Calculated properties

1. tetragonal Ba2 Cl3 Te1 (I4/mmm): HSE06 computed VBM–CBM gap 2.43 eV
2. monoclinic ordered CuTe0.5S1.5 (Cc): HSEsol computed VBM–CBM gap 1.74 eV
3. monoclinic Br6 Li2 Na1 Sc1 (C2): DD-r2SCANH with spin-orbit coupling computed VBM–CBM gap 5.90 eV
4. monoclinic Fe2(OH)2F4·3H2O (C2): r2SCAN+U+rVV10 computed VBM–CBM gap 2.81 eV